Computed values

We ran optB88-vdW//r2SCAN+rVV10 on H2O adsorbed on a full inhibitor layer of trimethoxy(phenyl)silane (bound by SiPh(OMe)3 + H* → SiC8H11O2* + CH4O; 2.5 per nm²) on amorphous HfO$_2$ with 6.7×10¹⁴ OH/cm² (1.19 nm² surface unit cell) (remark: r2SCAN+rVV10 missed its lab check on layers' densities and losses; one patch of a glass that a learned potential made) and found that its molecular adsorption energy (negative if bound) is -0.64 eV. We ran r2SCAN+rVV10 on dicobalt hexacarbonyl tert-butylacetylene adsorbed on a full inhibitor layer of (dimethylamino)trimethylsilane (bound by SiMe3(NMe2) + H* → SiC3H9* + C2H7N; 0.7 per nm²) on amorphous SiO$_2$ with a methylated surface, used as a model of SiOCH, having 2.8 Si-CH$_3$ and 1.4 OH per square nanometer (1.45 nm² surface unit cell) (remark: not checked against measurements; one patch of a glass that a learned potential made; the slab may have a lower form) and found that its molecular adsorption energy (negative if bound) is -0.82 eV. We ran rev-vdW-DF2//r2SCAN+rVV10 on H2 adsorbed on a full inhibitor layer of butanoic acid (bound by nPrCOOH + OH* → C4H7O2* + H2O; 4.5 per nm²) on amorphous Al$_2$O$_3$ with 7.2×10¹⁴ OH/cm² (1.11 nm² surface unit cell) (remark: r2SCAN+rVV10 missed its lab check on layers' densities and losses; one patch of a glass that a learned potential made; the reference surface relaxed to a lower form; the slab has a lower form) and found that its molecular adsorption energy (negative if bound) is -0.08 eV. We ran rev-vdW-DF2//r2SCAN+rVV10 on WOCl4 adsorbed on a full inhibitor layer of aniline (bound by aniline → C6H6N* + ½ H2; 4.5 per nm²) on clean TiN(100) (1.78 nm² surface unit cell) (remark: not checked against measurements; the adsorbed precursor is ionized, so this holds only at about one per cell) and found that its molecular adsorption energy (negative if bound) is -0.79 eV.